First-principles data

PdAuCoSn2 in P3m1 by HSE06 → elastic constant C33 210.9 GPa, elastic constant C44 27.51 GPa, Poisson's ratio (Hill average) 0.380, longitudinal speed of sound in a polycrystal 3.984 km/s, transverse speed of sound in a polycrystal 1.752 km/s, elastic Debye temperature 225.0 K
trigonal TiMo₂Se₆ in P3m1 by rVV10 → elastic constant C33 48.42 GPa, elastic constant C44 12.13 GPa, Poisson's ratio (Hill average) 0.267
rhombohedral CrMo₄ in R3̄m by PBEsol → elastic constant C33 410.6 GPa, elastic constant C44 136.6 GPa, Poisson's ratio (Hill average) 0.308, longitudinal speed of sound in a polycrystal 6.631 km/s, transverse speed of sound in a polycrystal 3.491 km/s, elastic Debye temperature 475.8 K
trigonal CdSnTeO₆ in P312 by PBEsol → elastic constant C33 125.3 GPa, elastic constant C44 32.84 GPa, Poisson's ratio (Hill average) 0.325, longitudinal speed of sound in a polycrystal 5.275 km/s, transverse speed of sound in a polycrystal 2.684 km/s, elastic Debye temperature 381.6 K
tetragonal Cr₂Mn₃Al in P4/mmm by HSE06 → elastic constant C33 479.1 GPa, elastic constant C44 164.4 GPa, Poisson's ratio (Hill average) 0.222, longitudinal speed of sound in a polycrystal 8.211 km/s, transverse speed of sound in a polycrystal 4.907 km/s, elastic Debye temperature 725.8 K
trigonal YSc₂S₃ in P3̄m1 by WC → elastic constant C33 154.4 GPa, elastic constant C44 91.83 GPa, Poisson's ratio (Hill average) 0.279, longitudinal speed of sound in a polycrystal 6.673 km/s, transverse speed of sound in a polycrystal 3.694 km/s, elastic Debye temperature 465.9 K
rhombohedral Pt₃O₈ in R3̄ by PBEsol → elastic constant C33 292.0 GPa, elastic constant C44 103.8 GPa, Poisson's ratio (Hill average) 0.229, longitudinal speed of sound in a polycrystal 5.075 km/s, transverse speed of sound in a polycrystal 3.010 km/s, elastic Debye temperature 452.8 K
hexagonal Ba₂Zn₂SiSn in P6̄m2 by PBEsol → elastic constant C33 62.56 GPa, elastic constant C44 28.60 GPa, Poisson's ratio (Hill average) 0.240, longitudinal speed of sound in a polycrystal 3.882 km/s, transverse speed of sound in a polycrystal 2.270 km/s, elastic Debye temperature 246.1 K
tetragonal Ag₂ZnCl₄ in I4̄ by PBEsol → elastic constant C33 12.42 GPa, elastic constant C44 4.11 GPa, Poisson's ratio (Hill average) 0.351, longitudinal speed of sound in a polycrystal 2.127 km/s, transverse speed of sound in a polycrystal 1.018 km/s, elastic Debye temperature 116.8 K
hexagonal Ti₄InC₂Se in P6̄m2 by PBEsol → elastic constant C33 288.3 GPa, elastic constant C44 113.6 GPa, Poisson's ratio (Hill average) 0.198, longitudinal speed of sound in a polycrystal 7.077 km/s, transverse speed of sound in a polycrystal 4.342 km/s, elastic Debye temperature 593.8 K
tetragonal NbCo₄Al₅ in P4/mmm by HSE06 → elastic constant C33 308.1 GPa, elastic constant C44 158.0 GPa, Poisson's ratio (Hill average) 0.216, longitudinal speed of sound in a polycrystal 7.628 km/s, transverse speed of sound in a polycrystal 4.592 km/s, elastic Debye temperature 657.8 K
rhombohedral Ba₃La₄O₉ in R3̄ by PBEsol → elastic constant C33 161.4 GPa, elastic constant C44 23.00 GPa, Poisson's ratio (Hill average) 0.357, longitudinal speed of sound in a polycrystal 4.785 km/s, transverse speed of sound in a polycrystal 2.259 km/s, elastic Debye temperature 281.7 K
Ba4MgAl in P4/mmm by PBEsol → elastic constant C33 17.73 GPa, elastic constant C44 11.43 GPa, Poisson's ratio (Hill average) 0.202, longitudinal speed of sound in a polycrystal 2.705 km/s, transverse speed of sound in a polycrystal 1.654 km/s, elastic Debye temperature 154.3 K
hexagonal Ti₃Ru₃BP₂ in P6̄2m by PBEsol → elastic constant C33 301.4 GPa, elastic constant C44 141.6 GPa, Poisson's ratio (Hill average) 0.285, longitudinal speed of sound in a polycrystal 7.323 km/s, transverse speed of sound in a polycrystal 4.016 km/s, elastic Debye temperature 571.8 K
WMoSn in I4/mmm by PBEsol → elastic constant C33 266.4 GPa, elastic constant C44 76.53 GPa, Poisson's ratio (Hill average) 0.265, longitudinal speed of sound in a polycrystal 4.928 km/s, transverse speed of sound in a polycrystal 2.787 km/s, elastic Debye temperature 349.7 K
hexagonal Ti₃Co₂Ga₃ in P6̄2m by HSE06 → elastic constant C33 283.4 GPa, elastic constant C44 110.0 GPa, Poisson's ratio (Hill average) 0.250, longitudinal speed of sound in a polycrystal 6.383 km/s, transverse speed of sound in a polycrystal 3.687 km/s, elastic Debye temperature 504.9 K
tetragonal Ta₄WRe in P4/mmm by PBEsol → elastic constant C33 385.7 GPa, elastic constant C44 95.67 GPa, Poisson's ratio (Hill average) 0.323, longitudinal speed of sound in a polycrystal 4.631 km/s, transverse speed of sound in a polycrystal 2.367 km/s, elastic Debye temperature 309.0 K
hexagonal Nb₂BAs in P6₃/mmc by HISS → elastic constant C33 416.5 GPa, elastic constant C44 215.4 GPa, Poisson's ratio (Hill average) 0.227, longitudinal speed of sound in a polycrystal 7.331 km/s, transverse speed of sound in a polycrystal 4.358 km/s, elastic Debye temperature 588.9 K
tetragonal Y₄Ge₂N in I4/mmm by PBEsol → elastic constant C33 160.0 GPa, elastic constant C44 34.58 GPa, Poisson's ratio (Hill average) 0.264, longitudinal speed of sound in a polycrystal 5.308 km/s, transverse speed of sound in a polycrystal 3.006 km/s, elastic Debye temperature 354.1 K
tetragonal AgZn₂AlS₄ in I4̄2m by PBEsol → elastic constant C33 99.55 GPa, elastic constant C44 38.24 GPa, highest zone-centre vibration of the computed cell 441.3 cm⁻¹, Poisson's ratio (Hill average) 0.338, longitudinal speed of sound in a polycrystal 5.288 km/s, transverse speed of sound in a polycrystal 2.616 km/s
tetragonal GaBP₂ in P4̄m2 by PBEsol → elastic constant C33 228.8 GPa, elastic constant C44 100.6 GPa, Poisson's ratio (Hill average) 0.213, Vickers hardness (empirical estimate) 12.66 GPa, longitudinal speed of sound in a polycrystal 7.749 km/s, transverse speed of sound in a polycrystal 4.681 km/s
YCuIn in P63/mmc by HSE06 → elastic constant C33 90.82 GPa, elastic constant C44 46.66 GPa, Poisson's ratio (Hill average) 0.246, longitudinal speed of sound in a polycrystal 4.378 km/s, transverse speed of sound in a polycrystal 2.542 km/s, elastic Debye temperature 300.1 K
TaWInC in P-6m2 by HSE06 → elastic constant C33 305.3 GPa, elastic constant C44 106.0 GPa, Poisson's ratio (Hill average) 0.283, longitudinal speed of sound in a polycrystal 4.876 km/s, transverse speed of sound in a polycrystal 2.683 km/s, elastic Debye temperature 360.6 K
Fr2CuBr5 in P4/mmm by PBEsol → elastic constant C33 25.93 GPa, elastic constant C44 9.45 GPa, Poisson's ratio (Hill average) 0.250, longitudinal speed of sound in a polycrystal 2.001 km/s, transverse speed of sound in a polycrystal 1.155 km/s, elastic Debye temperature 115.6 K
rhombohedral YRhF₆ in R3̄ by r2SCAN → elastic constant C33 63.75 GPa, elastic constant C44 37.63 GPa, Poisson's ratio (Hill average) 0.087, longitudinal speed of sound in a polycrystal 3.177 km/s, transverse speed of sound in a polycrystal 2.137 km/s, elastic Debye temperature 283.9 K
trigonal Pd₃AgCu₂ in P3̄m1 by PBEsol → elastic constant C33 292.9 GPa, elastic constant C44 53.04 GPa, Poisson's ratio (Hill average) 0.338, longitudinal speed of sound in a polycrystal 4.864 km/s, transverse speed of sound in a polycrystal 2.405 km/s, elastic Debye temperature 334.2 K
rhombohedral Ti₃N in R3̄c by PBEsol → elastic constant C33 290.6 GPa, elastic constant C44 88.81 GPa, Poisson's ratio (Hill average) 0.281, longitudinal speed of sound in a polycrystal 7.598 km/s, transverse speed of sound in a polycrystal 4.190 km/s, elastic Debye temperature 584.9 K
tetragonal lithium orthoarsenate in I4̄2m by HSE06 → elastic constant C33 101.9 GPa, elastic constant C44 62.07 GPa, Poisson's ratio (Hill average) 0.256, longitudinal speed of sound in a polycrystal 6.317 km/s, transverse speed of sound in a polycrystal 3.618 km/s, elastic Debye temperature 548.1 K
trigonal BaPbWO₆ in P312 by HSE06 → elastic constant C33 80.86 GPa, elastic constant C44 25.17 GPa, Poisson's ratio (Hill average) 0.340, longitudinal speed of sound in a polycrystal 4.131 km/s, transverse speed of sound in a polycrystal 2.032 km/s, elastic Debye temperature 267.2 K
Ta3W2Cu in P4/mmm by PBEsol → elastic constant C33 324.4 GPa, elastic constant C44 65.63 GPa, Poisson's ratio (Hill average) 0.364, longitudinal speed of sound in a polycrystal 4.384 km/s, transverse speed of sound in a polycrystal 2.029 km/s, elastic Debye temperature 270.2 K
tetragonal ScZrS in P4/nmm by PBEsol → elastic constant C33 84.85 GPa, elastic constant C44 46.15 GPa, Drude plasma energy (mean over directions) 3.521 eV, Drude plasma energy (in the basal plane) 4.053 eV, Drude plasma energy (along c) 2.082 eV, resistivity times mean free path, ρλ (mean over directions) 15.55 10⁻¹⁶ Ω m²
trigonal ReMoS₃Te in P3m1 by rVV10 → elastic constant C33 57.93 GPa, elastic constant C44 11.90 GPa, Poisson's ratio (Hill average) 0.262